Computed values

compound & space group & system & theory & electronic density of states near the Fermi level (within about 0.4 eV) [states/eV per atom] \\
\hline
Ba3SnN & Pm-3m & Ge_{Sn} center, 1/8 substitution & DFT-r2SCAN & 1.167 \\
BaIrP & P213 & B_{P} center, 1/8 substitution & DFT-r2SCAN & 0.421 \\